Simulation summary

With r2SCAN, we obtain for monoclinic Ca₂Os₂O₇ (C2) a ΔE_f of -2.02 eV atom⁻¹.